Calculated properties

formula & space group & method & remark & E$_{mix}$ (ref. Co$_{3}$Ge$_{2}$Se$_{2}$ and Co$_{3}$Ge$_{2}$S$_{2}$, both R$\bar{3}$m) [meV/atom] \\
\hline
rhombohedral Co$_{3}$Ge$_{2}$SeS & R3m, rhombohedral & PBEsol & doubtful: the cell and its end members may not have kept one structure & -1.679 \\